First-principles data

- TaRuRhTi [P4mm]: PET-OMat-S (machine-learned potential) bulk modulus B 215 GPa
- rock-salt CaO [Fm-3m]: DFT-LDA bulk modulus B 129 GPa; vs expt.: bulk modulus = 114 GPa (rocksalt, adiabatic)
- tetragonal LiKTe [#129]: DFT (PBEsol) bulk modulus B 22 GPa
- rhombohedral LuMg [#166]: DFT (PBEsol) bulk modulus B 48 GPa